First-principles data

Formula & Symmetry & Case & Functional & Remark & Result \\
\hline
Co$_{2}$NiPdZr$_{2}$ & C2/m & - & r²SCAN & - & energy of formation -0.27 eV per atom \\
In$_{3}$Pd$_{2}$ & P$\bar{3}$m1 & +2% strain along the [11$\bar{2}$0] axis, no transverse cell relaxation & HSE & doubtful: differences from other cells or methods may come from unequal k-meshes, smearings or other settings; without LO-TO splitting & top optical phonon 182 cm⁻¹ \\